According to HSE06@PBE, MoSeTe (space group #8) (-1.5% equibiaxial strain in (100), other strain components zero) has a calculated smallest direct gap of 1.260 eV.
According to PET-MAD-S 1.6 (machine-learned potential), SbGa4NAs4 (space group #160) has a bulk modulus of 67 GPa.
At the DFT-PBEsol level, HgCdMgTe3 (space group #20) shows a lowest optical phonon at the zone centre (negative if imaginary) of 19.85 cm⁻¹.
According to HSE06+D3, PtTiZr2S8 (space group #10) has a volume of 21.2 Å³/atom.
According to rev-vdW-DF2, ordered ZrSe1.6Te0.4 (space group #156) (-3% equibiaxial strain in (0001)) has a volume of 24.9 Å³/atom.
At the PBEsol+DMFT level, RbFeGaF6 (space group P312) (+3.6% shear strain between [0001] and [1-100]) shows a largest lasting moment of a d shell in the paramagnet of 3.925 μB and a largest instantaneous moment of a d shell of 3.934 μB.
According to SOGGA, Ag2LiPSe4 (space group #82) has a hole mass (harmonic mean over directions) of 0.837 m_e.
According to DFT-PBEsol, MgMn4Se2Te3 (space group I-4m2) (spins ferromagnetic) has a volume of 28.5 Å³/atom.
According to DFT-PBEsol, Bi5Ir2O12 (space group #12) (+0.75% [001]/[010] shear strain) has a density of states within about 0.4 eV of the Fermi level of 0.313 states/eV per atom, an energy relative to the unstrained cell of 0.107 meV/atom and a shear stress of 0.320 GPa.
At the DFT-PBEsol level, Al2Co (space group #225) (remark: without LO-TO splitting) shows a top optical phonon of 331 cm-1.
At the r2SCAN+rVV10 level, GeHF3 (space group #173) (under an applied pressure of 8 GPa) shows a volume of 10.0 Å³/atom.
At the DFT-r2SCAN level, AgSbSn (space group #166) (remark: doubtful) shows a density of states within about 0.2 eV of the Fermi level of 0.261 states/eV per atom.